{"formula": "Ru2GeSi", "sg": "Pmn21", "xc": "DFT (PBEsol)", "longest Ru–X distance (X = first-shell neighbor) [Å]": 2.521}
{"formula": "Cu2InGaO4", "sg": "Pmma", "case": "+3% uniaxial strain along [001]", "xc": "SevenNet-0+D3(BJ) (machine-learned potential)", "strain energy Es [meV atom⁻¹]": 4.918, "uniaxial stress (tension positive) [GPa]": 4.211}